First-principles data

Compound, Symmetry, Theory, Theoretical band gap [eV]
Hf2Al, I4/mmm, HISS+SOC, 0.00